Relaxed structures from a DFT study of these cases:
- an O vacancy with added S near the interface of amorphous SiO2 on amorphous InGaZnO4
- an O vacancy near the interface of amorphous SiO2 on amorphous InGaZnO4

They can include metastable forms and reference structures, such as a clean host or a free molecule. Learned potentials proposed many of the starting structures, and made any amorphous part.

A periodic cell (Ga20In20O149SSi35Zn20, charge +4), relaxed in r2SCAN:
245
Lattice="11 0 0 0 11 0 0 0 26.3236" pbc="T T T"
Si 9.338 10.182 0.136
O 4.746 10.306 0.054
O 7.676 10.134 0.236
O 6.708 1.922 0.47
Zn 0.411 5.799 0.518
O 1.595 7.47 0.503
O 9.931 0.618 0.649
Zn 8.751 2.188 0.631
O 4.607 3.713 0.644
O 1.962 10.344 0.682
Ga 6.223 0.2 0.792
O 2.081 2.428 0.777
In 5.361 5.818 0.858
O 9.474 6.083 0.911
O 10.005 9.072 1.131
O 6.449 7.713 1.251
In 0.897 0.856 1.607
In 8.571 7.612 1.814
Ga 0.88 8.731 1.754
Zn 2.902 3.781 2.038
O 0.988 4.719 2.083
O 9.022 3.209 2.22
Zn 5.249 8.902 2.468
O 3.234 8.718 2.618
O 6.061 10.723 2.557
O 4.398 5.52 2.658
Ga 10.683 3.601 2.849
O 0.053 7.513 2.98
O 0.828 10.183 3.064
O 5.922 2.794 3.24
O 0.468 1.981 3.29
Zn 7.834 2.505 3.531
O 3.277 0.655 3.638
Zn 3.774 7.131 3.634
O 8.229 8.535 3.608
Zn 0.789 5.901 3.74
Ga 5.541 4.525 3.759
Ga 2.54 9.954 3.829
O 7.081 5.552 3.882
Zn 7.55 10.272 3.908
O 2.906 3.585 4.002
In 5.235 1.06 4.122
O 8.59 0.846 4.248
O 5.308 8.181 4.347
O 10.425 4.513 4.461
O 2.415 6.326 4.707
In 10.065 8.196 4.705
In 10.667 0.659 4.765
Ga 2.629 2.028 4.899
Zn 6.941 7.348 4.886
In 8.465 4.911 5.334
O 6.301 10.815 5.396
O 4.889 4.679 5.513
O 2.658 9.126 5.484
O 7.367 3.06 5.554
Ga 3.039 4.838 5.617
O 1.565 0.816 5.71
O 8.651 6.965 5.774
O 10.359 9.886 5.772
O 4.274 1.979 6.004
O 0.272 7.03 6.006
Zn 5.079 9.266 6.019
Zn 10.825 3.626 6.282
Ga 2.049 7.498 6.314
O 10.036 1.846 6.427
O 1.832 3.604 6.413
In 7.948 1.141 6.471
Ga 5.772 3.373 6.544
O 6.14 7.89 7.07
O 9.499 4.778 7.176
O 3.192 6.165 7.193
In 1.99 10.448 7.2
Ga 10.009 6.619 7.363
O 4.18 10.141 7.572
Ga 4.506 0.95 7.747
O 6.108 1.836 7.69
Zn 9.944 9.796 7.67
O 6.353 4.706 7.751
Zn 5.126 6.366 7.84
O 8.037 10.479 7.767
O 1.731 8.519 7.932
Ga 2.045 3.012 8.137
Ga 7.464 8.695 8.074
O 9.21 8.063 8.251
O 2.781 1.361 8.47
Zn 10.27 1.583 8.46
O 0.326 10.897 8.482
O 8.41 2.197 8.554
O 0.323 6.119 8.649
Ga 7.659 3.938 8.835
O 0.418 3.142 8.967
In 2.098 7.023 9.3
S 3.593 4.221 9.425
Ga 6.858 1.338 9.487
Ga 10.606 4.724 9.564
O 4.213 7.356 9.646
O 5.069 0.568 9.695
O 8.795 5.059 9.739
In 4.726 9.459 9.749
O 6.796 8.88 9.803
Zn 0.879 9.734 10.057
O 6.648 3.115 10.235
O 2.509 5.09 10.173
O 3.867 3.192 10.599
In 3.175 1.123 10.749
O 2.809 10.102 10.69
O 6.29 5.849 10.867
O 10.289 10.37 10.936
O 7.607 0.553 10.987
O 1.33 8.041 11.023
In 8.349 9.555 11.084
O 0.134 5.033 11.326
Ga 8.073 5.816 11.304
O 9.748 2.472 11.404
Ga 4.925 6.909 11.37
Zn 1.618 3.819 11.587
Zn 5.485 4.17 11.653
O 8.979 7.365 11.715
Ga 10.607 0.949 11.839
O 1.338 1.817 11.766
In 7.777 2.451 11.965
O 4.778 8.649 11.997
In 0.16 6.95 12.364
O 8.112 4.473 12.553
O 4.312 5.625 12.597
Zn 10.058 4.022 12.681
In 2.673 9.004 12.718
O 3.593 1.168 12.843
O 5.86 2.671 12.866
O 7.674 9.436 13.101
O 2.176 6.91 13.335
O 2.329 4.132 13.365
O 5.959 0.116 13.518
O 9.905 0.192 13.461
Ga 5.78 9.182 13.538
Si 5.013 1.424 13.56
Si 3.061 5.57 13.698
Zn 8.617 7.844 13.659
O 10.503 8.512 13.675
O 1.365 10.398 13.657
O 10.337 5.649 13.795
Zn 7.924 0.138 14.024
In 1.899 2.025 13.969
O 10.788 2.731 14.06
Si 10.857 10.014 14.136
O 6.4 7.505 14.152
O 8.119 2.105 14.426
O 4.068 9.307 14.463
O 4.769 1.998 15.027
Si 9.578 2.6 15.115
In 6.402 3.196 15.271
O 3.511 5.571 15.269
Si 9.745 5.562 15.276
O 8.519 6.673 15.327
O 6.349 5.136 15.387
Si 6.84 6.63 15.438
O 9.13 4.086 15.631
O 10.425 10.109 15.715
O 1.979 2.121 15.957
Si 4.041 9.768 16.04
O 9.892 1.62 16.343
O 10.915 5.885 16.29
O 5.466 10.54 16.253
O 2.765 10.666 16.4
O 7.958 10.908 16.421
Si 9.59 0.067 16.709
Si 3.585 5.136 16.842
O 6.47 7.391 16.806
O 4.512 3.788 16.97
Si 2.412 1.097 17.104
O 4.09 8.537 17.063
Si 6.541 0.224 17.215
O 6.293 1.881 17.276
O 2.091 4.899 17.427
Si 0.618 5.536 17.685
O 4.37 6.155 17.831
Si 5.168 7.555 17.761
O 3.738 1.503 17.988
Si 4.911 2.582 17.97
O 1.237 0.962 18.199
O 9.918 10.772 18.243
O 0.729 6.983 18.378
O 10.662 4.548 18.545
O 6.484 10.678 18.72
Si 10.923 0.743 19.097
O 5.77 8.157 19.153
O 10.055 2.092 19.339
O 5.367 3.138 19.409
O 2.712 8.072 19.708
Si 10.352 3.599 19.82
Si 1.255 7.378 19.831
Si 5.903 9.639 19.838
O 4.398 9.997 20.317
O 3.118 4.009 20.375
O 0.333 0.072 20.491
O 0.26 8.429 20.549
O 0.661 3.497 20.746
Si 4.691 3.894 20.673
O 9.131 4.187 20.749
O 1.377 6.031 20.708
O 5.226 5.413 20.875
Si 3.412 8.874 20.931
Si 1.8 4.542 21.127
O 6.788 9.758 21.179
Si 0.689 9.769 21.362
O 2.261 9.657 21.748
O 4.153 7.747 21.849
O 4.941 3.057 22.031
Si 5.05 6.433 22.12
Si 8.825 4.023 22.329
O 6.543 6.936 22.45
O 7.501 3.152 22.592
O 2.007 4.58 22.721
O 10.901 9.851 22.75
Si 6.808 10.414 22.682
O 6.111 0.872 22.759
Si 6.09 2.458 22.991
O 10.14 3.405 23.034
O 8.94 8.097 22.982
O 8.386 10.678 22.99
O 8.59 5.454 23.174
Si 7.875 6.947 23.312
O 4.41 5.58 23.381
Si 9.48 9.58 23.403
O 6.16 9.436 23.781
Si 2.957 5.044 23.914
O 5.728 2.813 24.549
Si 10.568 3.401 24.593
O 2.324 6.341 24.681
O 0.747 2.325 24.859
O 2.982 3.728 24.891
O 7.527 6.997 24.921
O 2.882 9.077 25.023
O 9.739 9.701 24.994
O 3.004 0.935 25.162
O 10.876 4.899 25.174
O 9.136 3.107 25.355
Si 2.261 2.381 25.464
In 8.672 5.229 25.561
Si 2.759 7.566 25.642
In 6.101 8.538 25.563
Si 3.139 10.461 25.869
Si 5.888 3.202 26.108
O 4.325 7.259 26.074
O 6.816 4.566 26.281

A periodic cell (Ga20In20O149SSi35Zn20, charge +4), relaxed in r2SCAN:
245
Lattice="11 0 0 0 11 0 0 0 26.3236" pbc="T T T"
Si 9.311 10.193 0.141
O 4.718 10.312 0.053
O 7.648 10.143 0.245
O 6.682 1.932 0.48
Zn 0.379 5.806 0.528
O 1.563 7.478 0.509
Zn 8.722 2.2 0.641
O 4.58 3.725 0.642
O 9.901 0.629 0.655
O 1.934 10.361 0.684
Ga 6.192 0.21 0.79
O 2.062 2.443 0.785
In 5.33 5.823 0.866
O 9.444 6.091 0.921
O 9.975 9.08 1.135
O 6.418 7.722 1.258
In 0.868 0.873 1.607
In 8.541 7.622 1.822
Ga 0.846 8.739 1.761
Zn 2.861 3.798 2.054
O 0.939 4.722 2.095
O 8.976 3.223 2.233
Zn 5.205 8.916 2.461
O 3.188 8.733 2.613
O 6.007 10.742 2.556
O 4.352 5.528 2.662
Ga 10.635 3.608 2.87
O 0.009 7.523 2.988
O 0.793 10.198 3.061
O 5.875 2.815 3.239
O 0.424 1.988 3.293
Zn 7.788 2.509 3.538
Zn 3.735 7.146 3.631
O 8.194 8.552 3.614
O 3.222 0.683 3.663
Zn 0.738 5.902 3.744
Ga 5.499 4.543 3.773
Ga 2.505 9.975 3.817
O 7.032 5.581 3.879
Zn 7.49 10.283 3.894
O 2.859 3.61 4.02
In 5.182 1.089 4.126
O 8.549 0.841 4.24
O 5.257 8.21 4.345
O 10.376 4.518 4.487
O 2.361 6.353 4.693
In 10.023 8.195 4.719
In 10.629 0.664 4.766
Ga 2.585 2.063 4.936
Zn 6.896 7.382 4.88
In 8.408 4.931 5.329
O 6.248 10.835 5.386
O 7.309 3.077 5.55
O 4.85 4.707 5.529
O 2.63 9.157 5.483
Ga 2.995 4.874 5.617
O 1.513 0.872 5.756
O 8.601 6.986 5.784
O 10.441 9.869 5.773
O 4.228 2.019 6.018
O 0.23 7.029 6.034
Zn 5.012 9.323 6.02
Zn 10.753 3.62 6.333
Ga 2.003 7.538 6.298
O 9.964 1.838 6.411
O 1.789 3.673 6.446
In 7.885 1.148 6.456
Ga 5.723 3.391 6.569
O 6.1 7.95 7.043
O 3.204 6.266 7.137
O 9.387 4.783 7.194
In 1.934 10.439 7.183
Ga 9.976 6.598 7.392
O 4.098 10.225 7.587
O 6.075 1.828 7.675
O 6.358 4.752 7.738
Zn 9.946 9.762 7.651
O 8.059 10.456 7.698
Ga 4.413 1.049 7.794
Zn 5.128 6.399 7.76
O 1.716 8.501 7.977
Ga 7.447 8.708 8.047
Ga 1.922 3.133 8.196
O 9.184 8.047 8.275
Zn 10.197 1.506 8.44
O 8.363 2.198 8.549
O 0.312 10.871 8.483
O 2.756 1.552 8.571
O 0.311 6.051 8.648
Ga 7.688 3.968 8.804
O 0.236 3.108 8.864
In 2.163 6.84 9.196
O 2.633 4.554 9.274
Ga 6.803 1.385 9.48
S 4.183 4.055 9.601
Ga 10.612 4.672 9.616
O 4.226 7.305 9.636
O 5.036 0.593 9.711
In 4.683 9.466 9.734
O 8.817 5.039 9.791
O 6.767 8.9 9.772
Zn 0.913 9.598 10.002
O 6.609 3.166 10.216
O 2.798 10.097 10.706
In 3.187 1.126 10.798
O 7.614 0.566 10.937
O 10.34 10.297 10.921
O 3.763 3.233 10.963
O 1.432 7.904 10.954
In 8.364 9.561 11.02
O 6.359 5.887 11.092
O 0.381 4.957 11.29
O 9.795 2.426 11.38
Ga 8.148 5.804 11.37
Ga 4.926 6.923 11.362
Zn 1.874 3.791 11.605
O 9.076 7.346 11.713
Ga 10.66 0.897 11.806
O 1.364 1.785 11.813
In 7.811 2.468 11.903
Zn 5.531 4.286 11.954
O 4.784 8.664 11.986
In 0.219 6.93 12.348
Zn 10.206 3.954 12.642
O 8.238 4.423 12.566
O 4.239 5.692 12.623
In 2.7 9.006 12.732
O 3.627 1.141 12.907
O 5.927 2.653 12.885
O 7.692 9.422 13.024
O 9.941 0.161 13.433
O 2.154 6.956 13.426
O 6.007 0.118 13.531
O 2.329 4.157 13.465
Ga 5.799 9.202 13.521
Si 5.057 1.427 13.594
Zn 8.657 7.87 13.643
O 10.545 8.49 13.68
O 1.395 10.386 13.684
Si 3.033 5.61 13.779
O 10.407 5.597 13.757
Zn 7.972 0.136 13.939
In 1.918 1.986 13.998
O 10.83 2.695 14.078
Si 10.883 9.995 14.141
O 6.418 7.579 14.214
O 8.164 2.064 14.438
O 4.093 9.343 14.456
O 4.834 2.011 15.057
Si 9.612 2.572 15.118
O 6.355 5.109 15.131
Si 9.779 5.529 15.226
In 6.493 3.168 15.326
O 3.524 5.625 15.336
O 8.543 6.632 15.259
Si 6.861 6.583 15.399
O 9.147 4.064 15.611
O 10.429 10.101 15.711
O 2.017 2.073 15.983
Si 4.088 9.756 16.045
O 10.928 5.858 16.266
O 5.493 10.556 16.271
O 9.93 1.611 16.362
O 2.805 10.617 16.472
O 7.985 10.905 16.462
Si 9.614 0.058 16.723
Si 3.582 5.138 16.894
O 6.519 7.179 16.854
O 4.547 3.81 16.992
O 4.195 8.479 17.002
Si 2.449 1.065 17.142
Si 6.57 0.231 17.236
O 6.333 1.897 17.302
O 2.082 4.874 17.451
Si 0.606 5.525 17.678
Si 5.216 7.496 17.772
O 4.34 6.147 17.915
O 3.779 1.502 18.004
Si 4.939 2.593 17.985
O 1.282 0.955 18.248
O 9.966 10.757 18.249
O 0.714 6.98 18.358
O 10.639 4.551 18.541
O 6.497 10.691 18.742
Si 10.946 0.741 19.115
O 5.816 8.155 19.138
O 10.067 2.088 19.336
O 5.383 3.143 19.428
O 2.697 8.086 19.679
Si 10.345 3.598 19.818
Si 1.244 7.385 19.808
Si 5.913 9.633 19.837
O 4.4 9.981 20.295
O 3.118 4.011 20.376
O 0.322 0.08 20.523
O 0.253 8.433 20.536
O 0.656 3.509 20.742
Si 4.689 3.893 20.686
O 9.12 4.177 20.749
O 1.38 6.04 20.686
O 5.231 5.408 20.892
Si 3.403 8.871 20.91
Si 1.797 4.553 21.119
O 6.779 9.751 21.191
Si 0.684 9.763 21.369
O 2.26 9.652 21.739
O 4.137 7.739 21.827
O 4.923 3.054 22.044
Si 5.039 6.436 22.125
Si 8.81 4.025 22.33
O 6.525 6.952 22.459
O 7.486 3.156 22.595
O 1.995 4.602 22.714
Si 6.806 10.416 22.688
O 6.107 0.873 22.766
O 10.904 9.826 22.763
Si 6.079 2.459 22.999
O 10.124 3.411 23.041
O 8.929 8.097 22.992
O 8.387 10.681 22.982
O 8.57 5.458 23.172
Si 7.86 6.951 23.318
O 4.394 5.593 23.39
Si 9.474 9.579 23.409
O 6.159 9.445 23.792
Si 2.937 5.058 23.916
O 5.715 2.817 24.555
Si 10.545 3.409 24.601
O 2.3 6.352 24.685
O 0.723 2.334 24.872
O 2.957 3.739 24.889
O 7.508 7 24.927
O 2.851 9.086 25.028
O 9.718 9.714 25
O 2.982 0.948 25.166
O 10.85 4.909 25.182
O 9.112 3.114 25.362
Si 2.24 2.395 25.471
In 8.647 5.235 25.569
Si 2.729 7.576 25.648
In 6.078 8.541 25.569
Si 3.111 10.473 25.871
Si 5.864 3.212 26.114
O 4.296 7.27 26.085
O 6.792 4.576 26.29

A periodic cell (Ga20In20O149SSi35Zn20, charge +4), relaxed in r2SCAN:
245
Lattice="11 0 0 0 11 0 0 0 26.3236" pbc="T T T"
O 4.731 10.3 0.071
Si 9.377 10.201 0.167
O 7.71 10.146 0.282
O 6.699 1.928 0.467
Zn 0.381 5.832 0.548
O 1.6 7.463 0.511
Zn 8.747 2.193 0.616
O 4.6 3.731 0.638
O 9.96 0.649 0.662
O 1.965 10.36 0.706
Ga 6.231 0.198 0.777
O 2.068 2.46 0.766
In 5.355 5.828 0.872
O 9.444 6.104 0.932
O 6.404 7.744 1.245
O 10.041 9.098 1.166
In 0.913 0.889 1.622
In 8.542 7.693 1.74
Ga 1.024 8.741 1.829
Zn 2.886 3.808 2.017
O 0.944 4.713 2.109
O 9.007 3.173 2.236
Zn 5.117 8.939 2.424
O 6.015 10.716 2.536
O 4.336 5.535 2.649
O 3.03 8.743 2.669
Ga 10.647 3.594 2.883
O 0.108 7.537 3.011
O 0.773 10.249 3.1
O 5.883 2.797 3.241
O 0.512 2.016 3.343
Zn 7.794 2.478 3.523
O 3.262 0.674 3.56
Zn 3.683 7.144 3.623
O 8.201 8.492 3.605
Zn 0.75 5.885 3.744
Ga 5.431 4.505 3.776
O 6.976 5.526 3.916
Zn 7.496 10.232 3.857
O 2.985 3.577 3.982
Ga 2.448 10.041 3.952
In 5.202 1.055 4.107
O 8.574 0.789 4.203
O 5.239 8.185 4.27
O 10.339 4.51 4.494
In 10.657 0.565 4.699
O 2.37 6.288 4.715
In 10.029 8.123 4.704
Ga 2.567 2.014 4.842
Zn 6.907 7.35 4.81
In 8.35 4.872 5.357
O 6.261 10.775 5.351
O 7.328 2.977 5.539
O 2.696 9.083 5.529
O 1.623 0.628 5.583
O 4.848 4.686 5.583
Ga 2.978 4.793 5.619
O 8.63 6.902 5.781
O 10.378 9.807 5.764
O 4.239 1.947 5.991
O 0.246 6.973 6.042
Zn 5.023 9.253 5.981
O 1.754 3.503 6.309
Zn 10.738 3.563 6.253
Ga 2.018 7.478 6.331
In 7.954 1.047 6.4
O 10.071 1.754 6.368
Ga 5.712 3.275 6.56
O 6.149 7.837 6.923
O 3.192 6.192 7.16
In 1.967 10.388 7.238
O 9.386 4.697 7.252
Zn 5.192 6.188 7.332
Ga 10.002 6.547 7.388
O 6.101 1.697 7.631
O 6.486 4.663 7.611
Zn 9.928 9.684 7.647
O 4.211 10.075 7.623
O 8.04 10.367 7.665
Ga 4.444 0.909 7.767
Ga 2.032 2.871 8.025
O 1.712 8.455 7.984
Ga 7.427 8.616 8.018
O 3.732 3.762 8.331
O 9.172 7.957 8.287
O 2.685 1.212 8.384
Zn 10.289 1.477 8.41
O 8.455 2.123 8.438
O 0.277 10.789 8.496
Ga 7.893 3.944 8.621
O 0.397 5.975 8.619
O 0.434 3.068 8.89
In 2.175 6.879 9.281
Ga 6.839 1.342 9.359
Ga 10.696 4.624 9.61
O 4.982 0.635 9.74
O 6.755 8.871 9.736
S 3.653 4.407 9.77
O 4.148 7.361 9.811
In 4.684 9.446 9.77
O 8.888 4.924 9.862
O 6.764 3.143 10.031
Zn 0.871 9.628 10.071
O 2.945 3.217 10.564
O 7.624 0.518 10.799
O 2.791 10.073 10.791
In 3.189 1.082 10.916
O 6.365 5.947 10.913
O 1.333 7.932 10.974
In 8.328 9.521 11.011
O 10.289 10.29 10.984
Zn 5.547 4.176 11.209
O 0.291 4.976 11.331
Ga 8.111 5.784 11.346
O 9.824 2.428 11.445
Ga 4.946 6.927 11.463
O 9.012 7.325 11.739
In 7.816 2.367 11.774
Zn 1.509 3.619 11.824
Ga 10.618 0.844 11.919
O 1.327 1.627 11.961
O 4.83 8.679 12.062
In 0.189 6.942 12.384
O 5.824 2.644 12.457
O 8.017 4.391 12.638
O 4.302 5.592 12.6
Zn 10.064 3.98 12.697
In 2.72 8.958 12.792
O 3.64 1.246 13.02
O 7.689 9.513 13.024
O 2.183 6.892 13.364
O 5.999 0.207 13.54
Si 5.137 1.58 13.548
O 2.332 4.11 13.489
O 9.96 0.148 13.552
Ga 5.808 9.283 13.575
Si 3.079 5.547 13.745
O 10.273 5.626 13.744
Zn 8.599 7.912 13.652
O 10.503 8.463 13.737
O 1.409 10.298 13.761
Zn 7.946 0.146 14.106
In 1.919 1.966 14.114
O 10.866 2.77 14.109
O 8.235 2.115 14.232
Si 10.892 9.951 14.222
O 6.526 7.661 14.258
In 6.78 3.723 14.503
O 4.102 9.307 14.514
O 5.241 2.413 14.894
Si 9.601 2.586 15.081
O 3.544 5.613 15.3
Si 9.759 5.568 15.265
O 8.589 6.719 15.389
O 9.069 4.09 15.536
O 6.342 5.316 15.553
Si 6.918 6.786 15.566
O 10.454 10.071 15.793
O 2.067 2.149 16.072
Si 4.074 9.798 16.088
O 10.98 5.801 16.232
O 5.465 10.634 16.218
O 9.887 1.613 16.314
O 2.783 10.68 16.445
O 7.969 10.901 16.384
Si 9.588 0.064 16.727
Si 3.639 5.146 16.872
O 6.569 7.549 16.927
O 4.46 3.776 17.025
O 4.167 8.603 17.148
Si 6.555 0.243 17.23
Si 2.472 1.098 17.211
O 6.346 1.839 17.409
O 2.134 4.983 17.472
Si 0.644 5.564 17.678
O 4.452 6.181 17.827
Si 5.218 7.588 17.843
Si 4.991 2.595 17.967
O 3.81 1.49 18.053
O 1.264 0.951 18.269
O 0.684 7.035 18.34
O 9.903 10.817 18.268
O 10.669 4.587 18.531
O 6.537 10.538 18.675
Si 10.916 0.776 19.128
O 10.06 2.138 19.328
O 5.761 8.102 19.288
O 5.405 3.184 19.422
O 2.696 8.111 19.683
Si 10.359 3.643 19.81
Si 1.235 7.419 19.794
Si 5.926 9.626 19.87
O 4.417 10.015 20.324
O 3.133 4.054 20.366
O 0.275 0.111 20.538
O 0.248 8.465 20.53
O 0.67 3.53 20.731
Si 4.708 3.928 20.663
O 9.143 4.234 20.745
O 1.365 6.062 20.657
O 5.24 5.447 20.889
Si 3.405 8.901 20.912
Si 1.808 4.583 21.099
O 6.806 9.796 21.21
Si 0.675 9.793 21.366
O 2.254 9.694 21.723
O 4.117 7.766 21.849
O 4.935 3.097 22.037
Si 5.038 6.468 22.122
Si 8.825 4.062 22.32
O 6.52 6.995 22.479
O 7.503 3.19 22.581
O 2.001 4.631 22.696
Si 6.82 10.457 22.706
O 6.123 0.914 22.768
O 10.91 9.842 22.77
Si 6.091 2.501 22.984
O 10.14 3.45 23.033
O 8.928 8.127 23.01
O 8.397 10.711 23.03
O 8.578 5.488 23.175
Si 7.862 6.976 23.323
O 4.407 5.612 23.389
Si 9.488 9.602 23.431
O 6.152 9.498 23.812
Si 2.951 5.065 23.898
O 5.739 2.853 24.547
Si 10.56 3.425 24.592
O 2.305 6.354 24.668
O 0.737 2.344 24.848
O 2.973 3.74 24.868
O 7.515 7.013 24.937
O 2.865 9.087 25.033
O 9.761 9.721 25.019
O 2.992 0.945 25.172
O 10.862 4.915 25.2
O 9.124 3.121 25.347
Si 2.251 2.4 25.451
In 6.062 8.531 25.547
In 8.665 5.245 25.568
Si 2.74 7.567 25.635
Si 3.126 10.472 25.875
Si 5.887 3.219 26.11
O 4.306 7.261 26.076
O 6.82 4.578 26.31

A periodic cell (Ga20In20O149SSi35Zn20, charge +3, net moment 1 μB), relaxed in r2SCAN:
245
Lattice="11 0 0 0 11 0 0 0 26.3236" pbc="T T T"
Si 9.347 10.117 0.107
O 4.744 10.231 0.125
O 7.659 9.97 0.251
O 6.731 1.866 0.423
O 9.822 0.566 0.493
Zn 0.522 5.733 0.458
Zn 8.83 2.13 0.558
O 4.674 3.74 0.587
O 1.587 7.441 0.558
Ga 6.273 0.136 0.747
O 2.148 2.466 0.712
In 5.467 5.763 0.932
O 9.624 5.966 0.918
O 2.098 10.377 0.851
O 10.083 9.052 1.128
O 6.693 7.443 1.175
In 8.746 7.558 1.746
Zn 3 3.848 1.907
Ga 0.908 8.748 1.873
O 9.034 3.217 2.137
O 1.066 4.71 2.138
In 1.858 0.999 2.189
O 5.98 10.765 2.51
O 4.231 5.415 2.643
Zn 4.5 9.41 2.617
Ga 10.68 3.595 2.787
O 2.652 8.469 2.861
O 5.917 2.776 3.108
O 10.875 7.536 3.127
O 0.682 10.271 3.177
O 0.474 2.049 3.378
O 3.153 2.538 3.432
Zn 7.788 2.472 3.356
O 3.452 10.928 3.4
O 8.117 8.548 3.495
O 6.961 5.46 3.617
Ga 5.425 4.422 3.725
Zn 0.761 5.925 3.719
Zn 3.592 6.969 3.691
Zn 7.419 10.316 3.764
In 4.993 1.188 4.038
O 8.535 0.848 4.142
Zn 6.714 7.307 4.15
Ga 2.184 9.841 4.178
O 5.05 8.24 4.266
O 10.31 4.586 4.386
In 10.593 0.595 4.634
In 9.729 8.163 4.802
O 2.301 6.185 4.926
Ga 2.473 2.227 5.125
In 8.347 4.83 5.173
O 6.244 10.922 5.287
O 4.756 4.716 5.435
O 1.672 0.579 5.476
O 7.212 3.094 5.465
O 8.132 6.857 5.693
O 2.393 9.021 5.765
O 10.014 9.92 5.801
Zn 5.162 9.385 5.949
O 4.191 1.902 5.956
O 1.751 3.617 6.1
O 10.034 1.907 6.244
Zn 10.817 3.699 6.163
O 10.934 7.08 6.152
In 7.898 1.199 6.274
Ga 3.068 4.975 6.299
Ga 1.72 7.441 6.314
Ga 5.516 3.461 6.684
Zn 6.617 6.511 7.007
O 9.383 4.77 7.181
O 6.185 8.285 7.225
In 2.072 10.553 7.311
O 2.65 6.39 7.484
O 4.176 10.187 7.503
O 6.142 1.894 7.611
O 6.636 4.759 7.56
Ga 9.89 6.531 7.585
Ga 4.566 0.969 7.74
O 3.892 3.994 7.749
Zn 10.331 9.614 7.686
O 7.828 10.825 7.96
Zn 10.453 1.736 8.21
O 9.143 8.139 8.182
Ga 7.524 9.042 8.208
O 1.325 8.728 8.268
O 0.348 0.078 8.431
O 2.876 1.348 8.541
O 8.611 2.251 8.504
Ga 7.909 3.947 8.611
Ga 2.557 3.177 8.663
O 0.702 3.257 8.897
O 0.102 6.103 8.917
Ga 7.093 1.171 9.228
S 4.752 7.035 9.174
In 1.86 7.026 9.366
O 5.203 0.551 9.697
Ga 10.687 4.528 9.778
O 6.697 3.17 9.945
O 8.863 4.934 9.904
In 4.853 9.476 9.897
O 6.955 8.947 9.973
Zn 1 9.783 10.041
O 3.736 6.3 10.154
O 3.361 3.302 10.466
In 3.299 1.157 10.813
O 2.937 10.107 10.805
O 7.774 0.601 10.902
Zn 5.194 4.053 10.862
O 10.396 10.367 10.915
O 1.38 8.066 11.149
O 6.257 5.852 11.163
In 8.472 9.619 11.228
O 9.86 2.591 11.353
O 0.463 4.969 11.406
Ga 8.079 5.759 11.392
In 7.804 2.543 11.635
Zn 1.937 3.738 11.704
Ga 10.642 0.984 11.785
O 9.025 7.291 11.805
O 1.366 1.723 11.864
O 4.836 8.507 12.105
O 5.825 2.687 12.445
In 0.263 6.897 12.444
Ga 5.352 6.741 12.475
Zn 10.23 3.965 12.747
O 8.099 4.404 12.711
In 2.708 8.956 12.759
O 3.64 1.228 12.942
O 4.394 5.349 13.066
O 7.686 9.427 13.255
O 6.001 0.206 13.427
O 9.932 0.162 13.387
O 2.237 6.841 13.412
Si 5.12 1.577 13.479
O 2.222 4.086 13.579
Ga 5.777 9.344 13.568
Zn 8.747 7.879 13.703
O 10.593 8.518 13.696
O 1.43 10.403 13.729
O 10.315 5.634 13.803
Si 3.007 5.472 13.942
In 1.877 1.895 14.035
Zn 7.939 0.211 14.087
O 10.82 2.703 14.138
O 6.306 7.381 14.052
Si 10.899 10.043 14.136
O 8.195 2.124 14.298
In 6.671 3.685 14.362
O 4.114 9.287 14.507
O 5.191 2.332 14.871
Si 9.555 2.598 15.126
Si 9.735 5.563 15.295
O 8.497 6.701 15.301
O 3.355 5.633 15.506
Si 6.817 6.663 15.468
O 9.08 4.104 15.589
O 6.33 5.181 15.596
O 10.419 10.155 15.695
O 2.065 2.112 16.003
Si 4.059 9.775 16.09
O 5.472 10.572 16.224
O 10.91 5.874 16.3
O 9.846 1.639 16.371
O 2.761 10.653 16.397
O 7.958 10.89 16.408
Si 9.575 0.075 16.723
O 6.429 7.556 16.73
Si 3.54 5.121 17.035
O 4.367 3.752 17.09
O 4.086 8.572 17.144
Si 6.544 0.231 17.239
Si 2.457 1.077 17.157
O 6.312 1.824 17.384
O 2.044 4.979 17.656
Si 0.545 5.574 17.756
Si 5.177 7.574 17.801
O 4.435 6.16 17.909
O 3.796 1.426 18.016
Si 4.957 2.552 17.974
O 1.26 0.93 18.222
O 9.938 10.751 18.24
O 0.562 7.043 18.414
O 10.562 4.555 18.533
O 6.528 10.559 18.7
Si 10.941 0.717 19.112
O 5.819 8.097 19.193
O 10.076 2.067 19.323
O 5.377 3.108 19.433
O 2.644 8.086 19.687
Si 10.336 3.578 19.808
Si 1.187 7.398 19.846
Si 5.925 9.595 19.862
O 4.398 9.947 20.28
O 3.13 4.015 20.41
O 0.337 0.059 20.513
O 0.224 8.431 20.621
O 0.668 3.51 20.703
Si 4.707 3.861 20.687
O 9.102 4.126 20.72
O 1.351 6.024 20.662
O 5.264 5.372 20.887
Si 3.396 8.847 20.911
Si 1.798 4.554 21.126
O 6.764 9.714 21.225
Si 0.688 9.771 21.414
O 4.14 7.7 21.797
O 2.27 9.642 21.757
O 4.942 3.007 22.037
Si 5.059 6.406 22.115
Si 8.824 3.951 22.304
O 6.541 6.926 22.455
O 7.516 3.058 22.561
O 1.979 4.648 22.72
Si 6.792 10.348 22.745
O 6.091 0.807 22.789
O 10.9 9.867 22.798
O 8.962 8.04 22.857
Si 6.097 2.399 22.985
O 10.164 3.351 22.975
O 8.374 10.613 23.03
O 8.6 5.394 23.095
Si 7.917 6.887 23.253
O 4.41 5.561 23.371
Si 9.47 9.497 23.403
Si 2.972 5.003 23.925
O 6.154 9.379 23.856
O 5.752 2.788 24.527
Si 10.603 3.354 24.536
O 0.772 2.268 24.777
O 3.016 3.63 24.805
O 2.397 6.262 24.797
O 7.641 6.94 24.866
O 9.67 9.463 24.996
O 10.954 4.845 25.116
O 2.842 9.027 25.103
O 3.013 0.855 25.156
O 9.164 3.104 25.29
Si 2.266 2.307 25.413
In 8.741 5.199 25.566
In 6.224 8.432 25.643
Si 2.79 7.519 25.745
Si 3.151 10.413 25.921
Si 5.954 3.175 26.078
O 4.35 7.259 26.225
O 6.899 4.511 26.257
